Relaxed structures from a DFT study of XeF2 adsorbed on Si(100)-(2×1), with one NH2 and one H on each dimer, and every NH2 on the same side of the row

They can include metastable forms and reference structures, such as a clean host or a free molecule. Learned potentials proposed many of the starting structures, and made any amorphous part.

A slab (F2H28N4Si56Xe), relaxed in r2SCAN+rVV10 with the first 32 atoms held:
91
Lattice="10.8715 0 0 0 10.8715 0 0 0 32" pbc="T T F"
H 0.806 0.806 5.006
H 6.239 0.804 5
H 1.912 1.912 5.006
H 7.35 1.914 5
H 3.524 3.524 5.006
H 8.957 3.522 5
H 4.63 4.63 5.006
H 10.068 4.632 5
H 0.804 6.239 5
H 6.242 6.242 5.006
H 7.348 7.348 5.006
H 1.914 7.35 5
H 3.522 8.957 5
H 8.959 8.959 5.006
H 4.632 10.068 5
H 10.066 10.066 5.006
Si 0 0 5.928
Si 5.436 0 5.928
Si 2.718 2.718 5.928
Si 8.154 2.718 5.928
Si 0 5.436 5.928
Si 5.436 5.436 5.928
Si 2.718 8.154 5.928
Si 8.154 8.154 5.928
Si 4.077 1.359 7.287
Si 9.513 1.359 7.287
Si 1.359 4.077 7.287
Si 6.795 4.077 7.287
Si 4.077 6.795 7.287
Si 9.513 6.795 7.287
Si 1.359 9.513 7.287
Si 6.795 9.513 7.287
Si 8.13 0.025 8.645
Si 5.456 2.698 8.649
Si 10.869 2.733 8.645
Si 8.16 5.421 8.64
Si 2.693 5.46 8.649
Si 0.022 8.131 8.641
Si 5.422 8.155 8.644
Si 2.737 10.862 8.638
Si 4.076 4.082 9.932
Si 9.512 9.511 9.916
Si 1.391 1.377 9.954
Si 9.514 4.082 10.035
Si 6.775 6.767 9.963
Si 4.073 9.506 10.035
Si 6.792 1.361 10.085
Si 1.354 6.798 10.083
Si 8.152 8.15 11.239
Si 0.013 10.868 11.227
Si 2.753 2.748 11.303
Si 5.402 5.405 11.312
Si 8.182 2.739 11.445
Si 5.423 10.834 11.442
Si 10.838 5.434 11.453
Si 2.725 8.177 11.451
Si 9.592 1.288 12.69
Si 4.019 1.376 12.737
Si 1.367 4.012 12.72
Si 4.147 6.794 12.736
Si 9.433 6.868 12.729
Si 6.881 9.454 12.718
Si 1.293 9.585 12.719
Si 6.77 4.14 12.753
Si 2.194 0.507 13.947
Si 10.359 8.673 13.924
H 6.779 1.374 13.965
Si 0.462 2.218 13.968
Si 5.717 2.429 13.971
Si 2.758 5.391 13.992
Si 7.651 5.956 13.972
Si 5.965 7.693 13.986
Si 8.681 10.393 13.952
F 3.753 4.385 14.791
N 1.817 6.29 15.088
H 2.559 0.117 15.347
H 10.687 8.346 15.347
H 8.039 5.6 15.372
H 0.897 6.013 15.392
N 10.742 2.67 15.534
H 2.084 7.188 15.458
F 5.486 2.629 15.553
N 5.702 8.227 15.618
N 8.46 10.866 15.621
H 7.753 0.701 15.788
H 5.241 9.114 15.762
H 10.139 1.985 15.976
H 0.528 3.038 16.208
H 5.401 7.557 16.312
H 8.308 10.101 16.266
Xe 5.117 5.109 17.958

A slab (F2H28N4Si56Xe), relaxed in r2SCAN+rVV10 with the first 32 atoms held:
91
Lattice="10.8715 0 0 0 10.8715 0 0 0 32" pbc="T T F"
H 0.806 0.806 5.006
H 6.239 0.804 5
H 1.912 1.912 5.006
H 7.35 1.914 5
H 3.524 3.524 5.006
H 8.957 3.522 5
H 4.63 4.63 5.006
H 10.068 4.632 5
H 0.804 6.239 5
H 6.242 6.242 5.006
H 7.348 7.348 5.006
H 1.914 7.35 5
H 3.522 8.957 5
H 8.959 8.959 5.006
H 4.632 10.068 5
H 10.066 10.066 5.006
Si 0 0 5.928
Si 5.436 0 5.928
Si 2.718 2.718 5.928
Si 8.154 2.718 5.928
Si 0 5.436 5.928
Si 5.436 5.436 5.928
Si 2.718 8.154 5.928
Si 8.154 8.154 5.928
Si 4.077 1.359 7.287
Si 9.513 1.359 7.287
Si 1.359 4.077 7.287
Si 6.795 4.077 7.287
Si 4.077 6.795 7.287
Si 9.513 6.795 7.287
Si 1.359 9.513 7.287
Si 6.795 9.513 7.287
Si 8.129 0.025 8.645
Si 5.455 2.697 8.649
Si 10.87 2.734 8.644
Si 8.161 5.422 8.64
Si 2.693 5.46 8.649
Si 0.021 8.131 8.641
Si 5.422 8.156 8.645
Si 2.737 10.864 8.637
Si 4.073 4.079 9.932
Si 9.51 9.51 9.916
Si 1.391 1.378 9.956
Si 9.518 4.085 10.036
Si 6.776 6.768 9.962
Si 4.074 9.512 10.035
Si 6.791 1.36 10.085
Si 1.354 6.799 10.083
Si 8.149 8.152 11.243
Si 0.013 10.867 11.224
Si 2.752 2.748 11.309
Si 5.401 5.404 11.305
Si 8.184 2.739 11.439
Si 2.723 8.184 11.447
Si 5.421 10.837 11.449
Si 10.843 5.434 11.457
Si 9.591 1.287 12.683
Si 4.018 1.38 12.748
Si 1.371 4.013 12.731
Si 6.772 4.14 12.743
Si 4.147 6.799 12.722
Si 9.436 6.87 12.728
Si 6.877 9.455 12.726
Si 1.292 9.591 12.72
Si 10.359 8.677 13.924
Si 2.189 0.512 13.955
H 6.778 1.376 13.966
Si 0.45 2.223 13.971
Si 5.723 2.437 13.972
Si 2.766 5.404 13.99
Si 7.653 5.952 13.965
Si 5.963 7.683 13.982
Si 8.68 10.396 13.952
F 3.784 4.427 14.797
N 1.821 6.308 15.08
H 10.687 8.35 15.348
H 2.552 0.112 15.353
H 8.031 5.595 15.366
H 0.906 6.025 15.391
H 2.079 7.215 15.433
N 10.691 2.674 15.52
N 8.461 0 15.62
F 5.508 2.657 15.553
N 5.686 8.171 15.627
H 7.744 0.695 15.791
H 5.194 9.038 15.794
H 10.086 1.984 15.952
H 0.453 3.057 16.207
H 5.396 7.472 16.297
H 8.33 10.108 16.273
Xe 2.966 2.962 17.909

A slab (F2H28N4Si56Xe), relaxed in r2SCAN+rVV10 with the first 32 atoms held:
91
Lattice="10.8715 0 0 0 10.8715 0 0 0 32" pbc="T T F"
H 0.806 0.806 5.006
H 6.239 0.804 5
H 1.912 1.912 5.006
H 7.35 1.914 5
H 3.524 3.524 5.006
H 8.957 3.522 5
H 4.63 4.63 5.006
H 10.068 4.632 5
H 0.804 6.239 5
H 6.242 6.242 5.006
H 7.348 7.348 5.006
H 1.914 7.35 5
H 3.522 8.957 5
H 8.959 8.959 5.006
H 4.632 10.068 5
H 10.066 10.066 5.006
Si 0 0 5.928
Si 5.436 0 5.928
Si 2.718 2.718 5.928
Si 8.154 2.718 5.928
Si 0 5.436 5.928
Si 5.436 5.436 5.928
Si 2.718 8.154 5.928
Si 8.154 8.154 5.928
Si 4.077 1.359 7.287
Si 9.513 1.359 7.287
Si 1.359 4.077 7.287
Si 6.795 4.077 7.287
Si 4.077 6.795 7.287
Si 9.513 6.795 7.287
Si 1.359 9.513 7.287
Si 6.795 9.513 7.287
Si 8.131 0.023 8.642
Si 5.456 2.699 8.645
Si 10.849 2.741 8.643
Si 8.174 5.415 8.645
Si 2.696 5.46 8.644
Si 0.025 8.13 8.643
Si 5.412 8.177 8.645
Si 2.742 10.847 8.643
Si 1.361 1.358 9.916
Si 4.078 4.084 9.926
Si 6.79 6.795 9.925
Si 9.515 9.512 9.915
Si 6.792 1.358 10.077
Si 9.514 4.079 10.079
Si 1.364 6.797 10.084
Si 4.074 9.508 10.084
Si 2.721 2.715 11.235
Si 8.159 8.151 11.233
Si 0.006 10.867 11.232
Si 5.431 5.444 11.255
Si 8.158 2.711 11.469
Si 0.011 5.431 11.478
Si 2.729 8.143 11.494
Si 5.44 10.863 11.476
Si 9.602 1.296 12.713
Si 4.007 1.425 12.719
Si 1.452 4.011 12.728
Si 6.732 4.143 12.717
Si 9.45 6.864 12.718
Si 6.888 9.449 12.722
Si 1.29 9.582 12.725
Si 4.164 6.734 12.772
Si 2.2 0.52 13.927
Si 4.941 3.214 13.93
Si 7.66 5.932 13.929
Si 10.355 8.668 13.931
Si 0.505 2.242 13.964
Si 3.243 4.925 13.987
Si 5.989 7.671 13.982
Si 8.673 10.398 13.96
H 2.582 0.167 15.33
H 5.314 2.835 15.332
H 8.039 5.556 15.329
H 10.712 8.295 15.335
N 8.375 0.023 15.607
N 0.164 2.711 15.603
N 5.803 8.157 15.638
H 7.841 0.876 15.721
N 2.915 5.301 15.662
H 10.684 3.646 15.757
H 2.055 5.807 15.846
H 5.355 9.034 15.869
H 10.51 2.052 16.163
H 7.983 10.183 16.213
H 2.917 4.492 16.272
H 5.55 7.448 16.312
Xe 2.497 8.508 17.236
F 1.076 7.093 17.268
F 3.929 9.912 17.266

A slab (H28N4Si56), relaxed in r2SCAN+rVV10 with the first 32 atoms held:
88
Lattice="10.8715 0 0 0 10.8715 0 0 0 28" pbc="T T F"
H 0.806 0.806 5.006
H 6.239 0.804 5
H 1.912 1.912 5.006
H 7.35 1.914 5
H 3.524 3.524 5.006
H 8.957 3.522 5
H 4.63 4.63 5.006
H 10.068 4.632 5
H 0.804 6.239 5
H 6.242 6.242 5.006
H 7.348 7.348 5.006
H 1.914 7.35 5
H 3.522 8.957 5
H 8.959 8.959 5.006
H 4.632 10.068 5
H 10.066 10.066 5.006
Si 0 0 5.928
Si 5.436 0 5.928
Si 2.718 2.718 5.928
Si 8.154 2.718 5.928
Si 0 5.436 5.928
Si 5.436 5.436 5.928
Si 2.718 8.154 5.928
Si 8.154 8.154 5.928
Si 4.077 1.359 7.287
Si 9.513 1.359 7.287
Si 1.359 4.077 7.287
Si 6.795 4.077 7.287
Si 4.077 6.795 7.287
Si 9.513 6.795 7.287
Si 1.359 9.513 7.287
Si 6.795 9.513 7.287
Si 8.132 0.024 8.643
Si 5.458 2.699 8.643
Si 10.848 2.741 8.644
Si 8.173 5.415 8.644
Si 2.695 5.459 8.644
Si 0.025 8.131 8.643
Si 5.413 8.177 8.645
Si 2.742 10.846 8.642
Si 1.36 1.357 9.916
Si 4.08 4.082 9.923
Si 6.791 6.794 9.924
Si 9.515 9.513 9.917
Si 6.795 1.361 10.079
Si 9.511 4.08 10.081
Si 1.362 6.797 10.082
Si 4.074 9.509 10.084
Si 2.727 2.709 11.231
Si 8.162 8.149 11.233
Si 0.008 10.865 11.236
Si 5.431 5.441 11.253
Si 8.155 2.717 11.48
Si 0.004 5.436 11.477
Si 2.727 8.142 11.49
Si 5.443 10.866 11.473
Si 9.596 1.288 12.718
Si 4.008 1.419 12.72
Si 1.435 3.996 12.708
Si 6.726 4.15 12.73
Si 9.446 6.867 12.729
Si 6.886 9.447 12.714
Si 1.293 9.58 12.725
Si 4.154 6.722 12.762
Si 2.203 0.514 13.929
Si 4.93 3.216 13.934
Si 7.653 5.942 13.944
Si 10.361 8.668 13.94
Si 0.488 2.239 13.96
Si 3.206 4.905 13.967
Si 5.971 7.673 13.966
Si 8.665 10.392 13.964
H 2.587 0.135 15.328
H 5.3 2.845 15.341
H 8.018 5.577 15.349
H 10.738 8.289 15.34
N 10.844 2.784 15.52
N 8.34 0.043 15.597
N 2.676 5.14 15.618
N 5.728 8.201 15.615
H 7.841 0.921 15.681
H 1.949 5.829 15.767
H 5.093 8.977 15.752
H 0.644 3.326 16.05
H 10.373 2.113 16.113
H 7.891 10.228 16.191
H 3.39 5.254 16.325
H 5.536 7.491 16.309
